First-principles data

Q: What does rev-vdW-DF2 give for PbSnI4 (R-3m, rhombohedral)?
A: The lattice constant a is 4.526 Å, the unit-cell parameter c is 42.28 Å, the volumetric mass density is 5.536 g/cm3 and the mean nearest-neighbor separation is 3.226 Å.